Computed values

formula  symmetry  system  measured  method  remark  result
Ba₄Ga₃Si  No. 25  -  -  WC  doubtful: it includes the strain energy of another functional's geometry  ΔE_f -0.48 eV/atom
Mg₃HgZn₄S₈  No. 156  -  -  DFT-PBEsol  -  orientationally averaged effective hole mass (harmonic average) 0.541 m_0
VGe₂  No. 70  -  -  OFR2  -  calculated band gap 0.00 eV
Au₂WSe  No. 166  -  -  HISS  -  calculated band gap 0.00 eV
C6F8O4  P-1  -  -  vdW-DF3-opt2  -  volume per atom 11.8 A^3/atom
FePt₂Ge  No. 225  -  -  SevenNet-0 (machine-learned potential)  -  lowest optical-branch frequency at the BZ center (negative for an imaginary mode) -48.16 cm⁻¹
V2CoMg  F-43m  -  -  DFT-PBEsol  -  ΔE_f 0.26 eV/atom
cubic ScPb₂TaO₆  -  -  -  DFT-HSE06  -  volume per atom 13.4 A^3/atom
Cs₂CdZnF₆  No. 123  P4/mmm ordered phase, 33% dissimilar pairs  -  DFT-r2SCAN  -  energy per atom referenced to the Fm-3m atomic arrangement 15.53 meV per atom
CuS₂C₂O₆F₆  No. 2  -0.5% uniaxial strain parallel to [010]  -  rev-vdW-DF2  -  net spin moment 0.06 μB/atom
Cs₂NiH₅  No. 123  -  -  r2SCAN+rVV10  -  ΔE_f -0.21 eV/atom
NaTe₃  No. 12  -  NaTe3 (P-3c1): formation enthalpy = -210.6 kJ/mol, or -0.5457 eV/atom  DFT-PBEsol  -  ΔE_f -0.30 eV/atom
TaMo₂W₃Al₂  No. 5  -  -  rev-vdW-DF2  -  DOS near E_F (about ±0.2 eV) 0.311 states/eV per atom
Ca₂CoCuO₄  No. 65  -  -  DFT-r2SCAN  doubtful  volume per atom 11.9 A^3/atom
Ba₃HfTiMnO₉  No. 156  -  -  mBJ  doubtful  m_e* 1.14 m_0
9R-BaSiO₃  -  -  -  rigid-ion Morse (force field)  -  VRH shear modulus G 64.65 GPa; E_Hill 168.2 GPa; C11 227.8 GPa; C12 107.7 GPa; C13 52.65 GPa; C33 397.0 GPa